First-principles data

1. CMo2 [#60], ζ-Fe2N-type structure, axes a < c < b, in shear on (010) along [100], other stresses relaxed: r2SCAN (remark: past the first instability in r2SCAN) shortest interatomic distance d(Mo–C) at the highest stress for pairs that were neighbours before straining 2 angstrom, longest Mo-C distance at maximum stress among pairs that are neighbours in the undeformed lattice 2.36 angstrom